Simulation summary

Calculations on a Zn atom (bonded to 4 O; 2.55 Å from the defect) at interstitial H (charge +1; as a hydroxyl; nearest metals Ga at 2.5 Å, Zn at 2.6 Å, In at 3.0 Å, Zn at 3.0 Å and Zn at 3.1 Å) in amorphous mixed oxide of indium, gallium and zinc in the atomic proportions 1:3:6 with r²SCAN (remark: not checked against measurements; a learned potential made the glass; without the cell's charged background, about 0.2 eV higher per unit of positive charge; with the core hole its sign may differ) yield a Zn 1s XPS binding energy shift (initial-state approximation) referenced to the mean of all Zn sites in the defect-free film of 0.02 eV and a Zn 1s binding energy shift without final-state effects, relative to the same atom in the absence of the defect of 0.38 eV.

Calculations on an O atom (bonded to 2 Al at 1.72 to 1.74 Å and 1 La at 2.36 Å; bonded to the added La; 2.8 Å into the amorphous Al2O3 from the electrode's outer plane) at La on Ta's site (0.8 Å outside the electrode's outer plane) in a stack of amorphous Al2O3 between TaN(001) electrodes with 4.8 more O per nm² with LAK ΔSCF on r2SCAN geometries (remark: atoms' shifts narrowly missed their lab check; one small model of the interface; the stack has a lower, rebuilt form; includes a wider rearrangement of the stack; atoms move off their sites; the shift's zero is unsure by a few tenths of an eV) yield a shift in the oxygen 1s core-electron binding energy from its mean between 3 and 5.5 Å from the metal in defect-free amorphous Al₂O₃ of -0.73 eV.

Calculations on the formation of CH₃O* and H* from CH₃OH* on the Rh(211) slab with Cp preadsorbed at a surface density of 1.7 nm⁻² (1.78 nm² cell) with rev-vdW-DF2 (remark: this method missed its lab check on clean surfaces' barriers; the search may have missed a lower arrangement of the layer; the clean surface's cell may differ in width) yield a ΔEa,app (covered − clean), with gas-phase reference states of 0.16 eV.

With rev-vdW-DF2//r2SCAN+rVV10, we obtain for the removal of one surface atom as In(g) on clean In₀.₅Ga₀.₅As(110) surface after uptake of 16.5 Cl atoms/nm² (1.46 nm² cell) (remark: not checked against measurements; a rebuilt layer, which a real surface needn't reach; an upper bound; the alloy is an ordered stand-in) an energy required for removal at the least strongly held site found, any ligands being taken from the surface of 3.86 eV.